{"compound": "Ba2ZnGe3", "space_group": "P63/mmc", "method": "r2SCAN meta-GGA", "cell volume per atom [A^3/atom]": 27.8}
{"compound": "Rb2BaNb2O7", "space_group": "C2/m, No. 12", "method": "r2SCAN meta-GGA", "cell volume per atom [A^3/atom]": 15.5}